First-principles data

Q: What does r²SCAN give for Tm2Cu2Hg intermetallic in P4/mbm?
A: The average volume per atom is 19.6 Å3/atom.

Q: What does r2SCAN+D4 give for the bismuth telluride Bi10Te3 in R-3m?
A: The average volume per atom is 35.7 Å3/atom.

Task: estimate the r²SCAN result for Sr2MnSbO6 in I4/m.
Answer: average volume per atom 12.4 Å3/atom

Task: estimate the r2SCAN+U result for GeVO(PO4) in P-1.
Answer: average volume per atom 12.5 Å3/atom